Calculated properties

Calculations on sigma-5 (210)[001] symmetric tilt grain boundary in fcc Cu with Ru impurity (solute concentration at the boundary of 1 atom/0.86 nm²) with GGA-PBEsol (remark: the same calculation in r2SCAN missed its lab check) yield an energy change on moving the solute from a substitutional site in bulk Cu to the most stable segregation site of -0.07 eV.